Simulation summary

[r2SCAN+rVV10] bare 4H-SiC(11-20), C atom (in CH3; bonded to 3 H, and to Si of the surface) of reacted InMe3 (split into CH3In (on C and Si), CH3 (on Si) and CH3 (on C)), coverage 0.93 per nm² (remark: other products may be lower): C–H bond length = 1.09 Å, interatomic distance of the C-Si bond (adsorbate to substrate) = 1.89 Å, perpendicular height above the outermost heavy atom of the adsorbate-free substrate = 1.7 Å
[DFT-r2SCAN] amorphous InGaZnO4 (cooled at 3 K/ps), H atom (neighbours Zn at 1.57 Å (which has 3 O), Zn at 1.80 Å (3 O); nearest O at 2.19 and 2.84 Å) at an O vacancy holding one H (charge 0; as H on metal; the missing O was bonded to 2 In and 1 Zn; nearest metals In at 1.9 Å, In at 2.1 Å, Zn at 2.1 Å, Ga at 3.3 Å and Zn at 3.4 Å) (remark: not checked against measurements; a learned potential made the glass; it may ionize in a larger cell; this form is never the stable one in HSE06): Fermi contact term of the ¹H hyperfine interaction = 80.6 MHz, ¹H HFCC (smallest-magnitude principal component) = 76.5 MHz, second-strongest principal hyperfine coupling to the hydrogen-1 nucleus = 77.1 MHz, principal value of A(¹H) with the largest magnitude = 88.1 MHz